{"formula": "lithium metatantalate (LiTaO3)", "sg": "R3c", "case": "structure type LiNbO3, equal biaxial tensile strain parallel to (0001), stress-free along the normal", "xc": "DFT-PBEsol", "mean in-plane true stress (at 0.8% biaxial strain) [GPa]": 1.82, "mean in-plane true stress (at 2% biaxial strain) [GPa]": 4.30, "mean in-plane true stress (at 4% biaxial strain) [GPa]": 7.77, "mean in-plane true stress (at 6% biaxial strain) [GPa]": 10.3}
{"formula": "CdTe", "sg": "F-43m", "case": "in biaxial tension in (100), equal strains in the plane, free along its normal", "xc": "DFT-r2SCAN", "mean in-plane true stress (at 12% biaxial strain) [GPa]": 3.45, "mean in-plane true stress (at 14% biaxial strain) [GPa]": 4.01, "mean in-plane true stress (at 16% biaxial strain) [GPa]": 4.68, "mean in-plane true stress (at 18% biaxial strain) [GPa]": 5.45}
{"formula": "InAs", "sg": "F-43m", "case": "in biaxial tension in (111), equal strains in the plane, free along its normal", "xc": "DFT-r2SCAN", "mean in-plane true stress (at 12% biaxial strain) [GPa]": 8.87, "mean in-plane true stress (at 14% biaxial strain) [GPa]": 9.42, "mean in-plane true stress (at 16% biaxial strain) [GPa]": 9.78, "mean in-plane true stress (at 18% biaxial strain) [GPa]": 10.0, "mean in-plane true stress (at 20% biaxial strain) [GPa]": 10.1, "mean in-plane true stress (at 22% biaxial strain) [GPa]": 10.0}
{"formula": "tungsten monocarbide (WC)", "sg": "P-6m2", "case": "structure type WC, equal biaxial tensile strain parallel to (11-20), stress-free along the normal", "xc": "DFT-PBEsol", "remark": "past the first instability in r2SCAN", "mean in-plane true stress (at 12% biaxial strain) [GPa]": 67.7, "mean in-plane true stress (at 14% biaxial strain) [GPa]": 69.8, "mean in-plane true stress (at 16% biaxial strain) [GPa]": 69.2, "mean in-plane true stress (at 18% biaxial strain) [GPa]": 53.8}
{"formula": "cobalt monoaluminide (CoAl)", "sg": "Pm-3m", "case": "isotropic in-plane tensile strain, (110) orientation, out-of-plane lattice spacing optimized", "xc": "DFT-PBEsol", "mean in-plane true stress (at 0.8% biaxial strain) [GPa]": 3.19, "mean in-plane true stress (at 2% biaxial strain) [GPa]": 7.41, "mean in-plane true stress (at 4% biaxial strain) [GPa]": 13.2, "mean in-plane true stress (at 6% biaxial strain) [GPa]": 17.6, "mean in-plane true stress (at 8% biaxial strain) [GPa]": 20.9, "mean in-plane true stress (at 10% biaxial strain) [GPa]": 23.1}